Simulation summary

LAK on r2SCAN geometries predicts that a Zn atom (bonded to 4 O; 3.17 Å from the defect) at an O vacancy (charge +2; the missing O was bonded to 1 In and 3 Zn; nearest metals In at 2.0 Å, Zn at 2.0 Å, Zn at 2.3 Å, Zn at 3.1 Å and Zn at 3.2 Å) in underdense amorphous InGaZnO4 of density 4.75 g/cm³ (remark: such values missed their lab check; a learned potential made the glass) has a ⁶⁷Zn NQCC (C_Q) of 35.8 MHz.